First-principles data

Within r2SCAN-D4//ωB97X-D3(BJ), the gas-phase abstraction Ir(EtCp)(cod) + OH → Ir(cyclo[CH2CH2CHCHCH2CHCHCH])(EtCp) + H2O (cod: 1,5-cyclooctadiene) (remark: the same calculation in ωB97M-V missed its lab check on activation energies) is found to have an enthalpy barrier at 298 K with respect to the free reactants on the doublet potential energy surface of -44.2 kJ/mol.

the gas-phase reaction ZnH(nPr) → ZnH2 + propene was studied in ωB97M(2)//PBE0-D3(BJ) (remark: not checked against measurements), where its enthalpy of activation, ΔH‡, at T = 298 K for one step equals 176.4 kJ/mol.